## gaseous PCl2⁻, singlet, anion of: phosphorus dichloride
ωB97X-D3(BJ) results
P-Cl distance (center to ligand): 2.146 Å
Cl-P-Cl angle: 98 degrees

## gaseous PCl2(SMe)
PBE0-D3(BJ) results
P-Cl distance (centre to ligand): 2.068 Å
P-S distance (centre to ligand): 2.079 Å
intrinsic atomic orbital charge on the central P: 0.58 e
Bader charge on the central P: 1.38 e